Simulation summary

compound, system, method, average QTAIM atomic charge of Sr [e], average QTAIM atomic charge of Hf [e], average QTAIM atomic charge of Zr [e], average QTAIM atomic charge of O [e]
Sr-doped polar orthorhombic Hf₀.₅Zr₀.₅O₂ (Pca2₁) with Sr on 3.12% of cation sites and charge-compensating vacancies on 1.56% of O sites, "clamped to the polar phase's (001) plane at 0% biaxial strain, in its own lowest orientation, one quasi-random Zr16Hf15SrO63 cell", r2SCAN+rVV10, 1.59, 2.73, 2.69, -1.36